Calculated properties

VMo3WC5 (Amm2, #38) by MS-PBEl (remark: doubtful: it includes the strain energy of another functional's geometry) → energy of formation -0.09 eV per atom
YSbO4 (I41/amd, #141) by mBJ (remark: doubtful) → hole mass (harmonic mean over directions) 2.250 m_e